Calculations on a pair made of O-site F and Si-site Hf in low quartz (silica) (net magnetization 1 μB (q = 0), 0 μB (q = -1), metastable geometry for q = 0) with r2SCAN meta-GGA (remark: one charge is never the lowest (negative U); it has rearranged away from the named sites; one vibration describes it poorly; such values missed their lab check) yield a Huang–Rhys factor in charge state 0, starting from the geometry of charge state -1 of 47, an effective phonon energy ħΩ in charge state 0, along the 0/-1 configuration coordinate of 34 meV, a Huang–Rhys factor in charge state -1, starting from the geometry of charge state 0 of 130, an effective phonon energy ħΩ in charge state -1, along the 0/-1 configuration coordinate of 20 meV and a luminescence band width at 0 K for capture of a hole by the defect with charge -1 of 0.53 eV.
With r2SCAN meta-GGA, we obtain for interstitial H in Cu2O in Pn-3m (net spin 0 μB at charge +1 and 1 μB at charge 0, in a metastable form at charge 0) (remark: one vibration describes it poorly; from an extrapolated curve; such values missed their lab check) a Huang–Rhys factor in charge state 0, starting from the geometry of charge state +1 of 38.
With HISS, we obtain for a Ge vacancy defect in α-quartz germania (net magnetization 0 μB (q = -2), 1 μB (q = -3), metastable geometry for q = -2) (remark: a lower electronic state was found; one charge is never the lowest (negative U); an unsure charge correction; one vibration describes it poorly; from an extrapolated curve; such values missed their lab check) a Huang–Rhys factor in charge state -3, starting from the geometry of charge state -2 of 42.
With DD-r2SCAN, we obtain for O-site C in α-aluminum oxide in R-3c (overall spin moment 1 μB when the defect charge is +1, 2 μB when it is 0) (remark: one charge is never the lowest (negative U); a lower electronic state was found; one vibration describes it poorly; such values missed their lab check) a Huang–Rhys factor in charge state +1, starting from the geometry of charge state 0 of 23, an effective phonon energy ħΩ in charge state +1, along the +1/0 configuration coordinate of 78 meV, a Huang–Rhys factor in charge state 0, starting from the geometry of charge state +1 of 95 and an effective phonon energy ħΩ in charge state 0, along the +1/0 configuration coordinate of 55 meV.